Simulation summary

1. 15R-ZnS(11-20), film thickness 3.8 Å: GGA-PBEsol calculated bandgap 2.99 eV; vs experiment: bulk ZnS (zincblende, F-43m): band gap 3.54 eV (300 K, direct)
2. FeNi2 [I4/mmm], (001) surface, 5.3 Å film: MEAM (force field) γ_surf 2.12 J m-2
3. ordered BiOBr0.5Cl0.5 [Imma, No. 74], freestanding sheet, 1 monolayer: r2SCAN+D3(BJ) average distance from each atom to its closest neighbor 2.584 Å, separation of the outermost nuclei along the surface normal 5.778 Å, lattice parameter along the a axis 5.482 Å, b-axis lattice constant 5.482 Å
4. ilmenite-type MgSnO3(11-20) [R-3, No. 148], film thickness 5.2 Å: r2SCAN+D3(BJ) (remark: doubtful: it includes the strain energy of another functional's geometry) γ_surf 1.77 J m-2
5. alpha-quartz SiO2 [P3221], (0001) surface, 12.7 Å film: r²SCAN E_vac − E_VBM 8.71 eV; vs experiment: SiO2 (amorphous): ionisation energy 9.4 eV
6. Ni2In3 [P-3m1, No. 164], neutral In vacancy (6-fold site), supercell of 30 atoms: GGA-PBE average displacement of first-nearest-neighbor atoms away from the defect site 0.074 Å, max. displacement of host atoms 0.238 Å
7. GeSi5 [Cmc21, No. 36], neutral Si on the Ge site, supercell of 36 atoms: r²SCAN average displacement of first-nearest-neighbor atoms away from the defect site -0.035 Å, max. displacement of host atoms 0.041 Å
8. Cs2AgInCl4F2 [I4/mmm, No. 139]: GGA-PBEsol average electron effective mass 0.34 m_e
9. ScCu2InO4(010) [C2/m, No. 12], film thickness 8.1 Å: MACE-MPA-0 (machine-learned potential) γ_surf 0.95 J m-2
10. Ag2InN2I(100) [I-4m2, No. 119], film thickness 4.3 Å: GGA-PBEsol average distance from each atom to its closest neighbor 2.230 Å, extent of the slab's atomic coordinates along the surface normal 3.225 Å, minimum atomic pair distance r_min 2.016 Å
11. Nb2W(001) [Fmmm, No. 69], film thickness 6.9 Å: GGA-PBEsol γ_surf 2.47 J m-2
12. YIn3N4 [Pm-3m, No. 221]: PET-OMat-S (machine-learned potential) frequency of the highest optical mode at Γ in the computed cell 466.6 cm^-1, energy relative to the composition-weighted average of YN and InN in their Fm-3m forms 20.01 meV atom⁻¹
13. ordered Hf0.5Zr0.5O2(100) [I-4m2, No. 119], film thickness 6.0 Å: HSE06@PBE E_vac − E_VBM 7.69 eV
14. ordered Si0.25Ge0.75 [P3m1, No. 156], As on the Ge site (site 3 of 9), sublattice concentration 1/36: GGA-PBEsol lattice parameter along the a axis 3.958 Å, unit-cell parameter c 19.51 Å, ⟨d⟩ from the doped site to its 4 NNs 2.499 Å, relative change in volume per atom 0.325 %
15. MnP-type CrP [Pnma], (010) surface, 7.5 Å film: r²SCAN (remark: doubtful) calculated bandgap 0.00 eV
16. Ge3C [P3m1, No. 156], neutral C vacancy, Ge-rich limit, 36-atom supercell: LDA ΔEf -1.04 eV
17. zinc-blende Si0.5Ge0.5(110), hydrogen-terminated film, 17.7 Å thick: LAK conduction band minimum below the vacuum level 3.28 eV
18. wurtzite AlAs(10-10) [P63mc, No. 186], film thickness 10.5 Å: HSE06@PBE calculated smallest valence-to-conduction band gap at the same k-point 2.362 eV; vs experiment: bulk AlAs (F-43m): smallest direct gap 2.9 eV (300 K)
19. Ga4Se3S [Imm2], neutral Se interstitial, 32-atom cell, from the pure elements: LDA (remark: doubtful: it includes the strain energy of another functional's geometry) ΔEf 1.45 eV
20. BaNa2S2 [P-3m1, No. 164], As on the S site, sublattice concentration 1/12: r²SCAN (remark: doubtful) calculated maximum gap around the Fermi energy 2.511 eV, calculated highest occupied to lowest unoccupied eigenvalue gap 0.000 eV
21. SnPtS4 [C2/m, No. 12], freestanding sheet, 3L: LDA calculated smallest valence-to-conduction band gap at the same k-point 0.888 eV
22. Fe3Ni2 [C2/m, No. 12]: PET-OMat-S (machine-learned potential) wavenumber of the lowest-lying optical phonon at the Brillouin zone centre (negative if imaginary) 60.95 cm^-1
23. cubic Na3Bi(110), film thickness 16.1 Å: r²SCAN E_vac − E_VBM 3.37 eV
24. Mg2Pt3O8(0001) [R-3m, No. 166], film thickness 14.5 Å: GGA-PBEsol average distance from each atom to its closest neighbor 2.011 Å, extent of the slab's atomic coordinates along the surface normal 11.94 Å, minimum atomic pair distance r_min 1.919 Å